First-principles data

We ran r2SCAN meta-GGA on Pb6Mg2Te5SSe2 (No. 1) and found that its hole mass (harmonic mean over directions) is 0.169 m_e.
We ran DFT (PBEsol) on AlIn3O6 (Cm) and found that its hole mass (harmonic mean over directions) is 1.547 m_e and its energy of mixing from In2O3 and Al2O3 in the C2/m structure is 79.00 meV/atom.
We ran DFT (PBEsol) on Al2Tl2Li4SeS7 (No. 1) and found that its hole mass (harmonic mean over directions) is 0.655 m_e and its energy of mixing from Li2TlAlSe4 and Li2TlAlS4 in the I-4 structure is 1.346 meV/atom.
We ran r2SCAN meta-GGA on Pt8Sr2Sb5P7 (No. 1) (remark: doubtful: the gap is so narrow that the bands may be inverted) and found that its hole mass (harmonic mean over directions) is 0.347 m_e.
When ZnMgSiGeO6 (No. 8) is calculated with r2SCAN meta-GGA, the hole mass (harmonic mean over directions) is 1.493 m_e.
When HgIn2PbCl4 (C2/m) is calculated with r2SCAN meta-GGA, the hole mass (harmonic mean over directions) is 0.658 m_e.
When Cs2IBr3F2 (No. 107) is calculated with HSE06 hybrid DFT (remark: doubtful), the hole mass (harmonic mean over directions) is 2.038 m_e.
We ran r2SCAN meta-GGA on PbTi3Ca2O10 (No. 2) and found that its hole mass (harmonic mean over directions) is 4.170 m_e and its energy of mixing from CaTi2O5 and CaPb2O5 in the P-1 structure is 9.203 meV/atom.
When HgBe2CdTe4 (No. 82) is calculated with DFT (PBEsol), the hole mass (harmonic mean over directions) is 0.294 m_e, the shear modulus (Hill average) is 24.09 GPa, the Young's modulus (Hill average) is 62.30 GPa, the elastic constant C11 is 74.09 GPa, the elastic constant C12 is 40.57 GPa and the elastic constant C13 is 39.07 GPa.
We ran DFT-LDA on GeAsF5 (No. 1) (remark: doubtful) and found that its hole mass (harmonic mean over directions) is 2.642 m_e.
When Tl2SrO2 (No. 166) is calculated with r2SCAN+D3(BJ), the hole mass (harmonic mean over directions) is 0.688 m_e.
When ordered In0.2Al0.8N (No. 82) is calculated with DFT-LDA (remark: doubtful), the hole mass (harmonic mean over directions) is 0.625 m_e.
When Y4N2STe2 (No. 12) is calculated with DFT (PBEsol), the hole mass (harmonic mean over directions) is 0.320 m_e and the median energy of the optical transitions is 4.435 eV.
We ran r2SCAN meta-GGA on Ga2CuAsSe2 (No. 36) (remark: doubtful) and found that its hole mass (harmonic mean over directions) is 1.506 m_e.